DFT results

CsMg$_2$Zn$_2$As$_3$ (space group Pmmm) / SevenNet-l3i5 (machine-learned potential) / shear modulus (Hill average) 13.57 GPa / Young's modulus (Hill average) 35.13 GPa / Poisson's ratio (Hill average) 0.295 / longitudinal speed of sound in a polycrystal 3.292 km/s / transverse speed of sound in a polycrystal 1.776 km/s / elastic Debye temperature 199.4 K
Rh2CoNiAl4 (space group R-3m) / PBEsol / calculated band gap 0.0 eV